Simulation summary

transition-state theory on rev-vdW-DF2//r2SCAN+rVV10 gives the reaction C6H6N* + H2 → aniline + H* at a full inhibitor layer of aniline (bound by aniline → C6H6N* + ½ H2; 5.4 per nm²) on bare Cu(111) (1.48 nm² cell, gas at 10 Pa) (remark: r2SCAN+rVV10 missed its lab check on layers' densities and losses; a higher saddle may lie on the way) a log kb (base 10, backward reaction, s⁻¹) at 250 °C of 4.0 and a decadic logarithm of the reaction probability per incident molecule at 250 °C of -8.8. transition-state theory on r2SCAN+rVV10 gives the reaction Ta(NMe2)5 → Ta(NMe2)4* + NMe2* (Ta(NMe2)5 = pentakis(dimethylamido)tantalum) at a full inhibitor layer of aniline (bound by aniline → C6H6N* + ½ H2; 2.0 per nm²), less one molecule per cell, on W(110) (clean surface) (1.48 nm² slab cell, gas phase at 10 Pa) (remark: not checked against measurements; a lower path may exist; a product has no bond to the surface, and might desorb; with estimated vibrations) a log kb (base 10, backward reaction, s⁻¹) at 250 °C of 3.4. transition-state theory on r2SCAN+rVV10 predicts that the reaction MoF6 → MoF5* + F* at a full inhibitor layer of acetylacetone (enol) (bound by Hacac → C5H7O2* + ½ H2; 3.4 per nm²) on clean TiN(100) (1.78 nm² slab cell, gas phase at 10 Pa) (remark: not checked against measurements; a product has no bond to the surface, and might desorb; each molecule is taken to wait as the bound ion; from a constrained structure, not a true saddle; its electronic state is in doubt; the top may be a constrained point on the way into the layer; with estimated vibrations) has a log kb (base 10, backward reaction, s⁻¹) at 400 °C of -1.1. transition-state theory on ωB97M-V//r2SCAN+rVV10 predicts that the reaction C2F3O2* + H* → CF3COOH at a full inhibitor layer of CF3COOH (bound by CF3COOH + OH* → C2O2F3* + H2O; 3.4 per nm²) on amorphous SiO2 with 4.1×10¹⁴ OH/cm² (simulation cell cross-section 1.45 nm²) (remark: r2SCAN+rVV10 missed its lab check on layers' densities and losses; a lower path may exist; one patch of a glass that a learned potential made; the adsorbed product is no minimum; the products lie above the transition state; the slab has a lower form) has a log kb (base 10, backward reaction, s⁻¹) at 250 °C of 12.2. transition-state theory on r2SCAN+rVV10 predicts that the reaction O-H* + Hf(OtBu)4 → O-Hf(OtBu)3* + tBuOH (Hf(OtBu)4 = tetrakis(tert-butoxo)hafnium) on amorphous HfO2 with 6.7×10¹⁴ OH/cm² (2.39 nm² slab cell, gas phase at 10 Pa) (remark: this method missed its lab check on sticking probabilities; includes a surface proton's move; one patch of a glass that a learned potential made) has a log kb (base 10, backward reaction, s⁻¹) at 250 °C of 11.5. transition-state theory on r2SCAN+rVV10 predicts that the reaction O-H* + Ru(PhEt)(Et-chd) → O-Ru(PhEt)(Et-chd·H)* (Ru(PhEt)(Et-chd) = (1-ethyl-1,4-cyclohexadiene)(ethylbenzene)ruthenium) on amorphous Ta2O5 with 4.7 OH per nm² (1.27 nm² cell, gas at 10 Pa) (remark: this method missed its lab check on sticking probabilities; a lower path may exist; a structure isn't fully relaxed; one patch of a glass that a learned potential made; the path runs on past a lower product; the slab has a lower form; with estimated vibrations) has a log kb (base 10, backward reaction, s⁻¹) at 250 °C of 11.5. transition-state theory on optB88-vdW//r2SCAN+rVV10 gives the reaction MoCl5 → MoCl4* + Cl* on wz-CoO(0001) with 5.7 bridging OH nm⁻², as a model of the native oxide on cobalt (1.40 nm² slab cell, gas phase at 10 Pa) (remark: r2SCAN+rVV10 missed its lab check on sticking probabilities; a higher saddle may lie on the way; a lower path may exist; its electronic state is in doubt; other bonds change too; this method nearly closes the oxide's gap) a log kb (base 10, backward reaction, s⁻¹) at 250 °C of 11.1. transition-state theory on HSE06-D3(BJ)//r2SCAN+rVV10 gives the reaction C6H4N3* + H* → benzotriazole at a full inhibitor layer of benzotriazole (bound by benzotriazole + OH* → C6H4N3* + H2O; 3.6 per nm²) on amorphous Al2O3 with 7.2×10¹⁴ OH/cm² (simulation cell cross-section 1.11 nm²) (remark: r2SCAN+rVV10 missed its lab check on layers' densities and losses; one patch of a glass that a learned potential made; other bonds change too; the slab has a lower form) a log kb (base 10, backward reaction, s⁻¹) at 250 °C of 11.8, a −kB d ln k_des/d(1/T) of the gaseous product at 250 °C of 1.56 eV and a log10 of the rate coefficient for desorption of the gaseous product in s⁻¹ at 250 °C of 2.7. transition-state theory on rev-vdW-DF2//r2SCAN+rVV10 gives the reaction HfCl4 → HfCl3* + Cl* at a full inhibitor layer of 2,2,6,6-tetramethyl-3,5-heptanedione (enol) (bound by Hthd → C11H19O2* + ½ H2; 1.9 per nm²) on Ru(0001) (clean surface) (1.57 nm² slab cell, gas phase at 10 Pa) (remark: not checked against measurements; a higher saddle may lie on the way; other bonds change too; the inhibitors move aside, over an unknown barrier; with estimated vibrations) a log kb (base 10, backward reaction, s⁻¹) at 250 °C of 4.5 and a decadic logarithm of the reaction probability per incident molecule at 250 °C of 0.0. transition-state theory on optB88-vdW//r2SCAN+rVV10 gives the reaction Mo(CO)6 → Mo(CO)6* (between the inhibitors) at a full inhibitor layer of butylamine (bound by BuNH2 → C4H10N* + ½ H2; 5.9 per nm²), less one molecule per cell, on Mo(110) (clean surface) (1.54 nm² slab cell, gas phase at 10 Pa) (remark: not checked against measurements; from a constrained structure, not a true saddle; the top may be a constrained point on the way into the layer; with estimated vibrations) a log kb (base 10, backward reaction, s⁻¹) at 250 °C of -22.9 and a decadic logarithm of the reaction probability per incident molecule at 250 °C of -17.4. transition-state theory on HSE06-D3(BJ)//r2SCAN+rVV10 predicts that the reaction C2H3O2* + H2O → AcOH + OH* at a full inhibitor layer of acetic acid (bound by AcOH + OH* → C2H3O2* + H2O; 4.1 per nm²) on amorphous TiO2 with 4.1×10¹⁴ OH/cm² (1.46 nm² slab cell, gas phase at 10 Pa) (remark: r2SCAN+rVV10 missed its lab check on layers' densities and losses; one patch of a glass that a learned potential made) has a log kb (base 10, backward reaction, s⁻¹) at 250 °C of 12.6, a −kB d ln k_des/d(1/T) of the gaseous product at 250 °C of 1.16 eV, a log10 of the rate coefficient for desorption of the gaseous product in s⁻¹ at 250 °C of 6.3 and a decadic logarithm of the reaction probability per incident molecule at 250 °C of -3.5. transition-state theory on optB88-vdW//r2SCAN+rVV10 gives the reaction O-H* + HfI4 → O-HfI3* + HI on amorphous MoO3 with 4.1 OH per nm² (a model of molybdenum's native oxide) (1.46 nm² cell, gas at 10 Pa) (remark: r2SCAN+rVV10 missed its lab check on sticking probabilities; one patch of a glass that a learned potential made) a log kb (base 10, backward reaction, s⁻¹) at 250 °C of 8.2 and a decadic logarithm of the reaction probability per incident molecule at 250 °C of 0.0.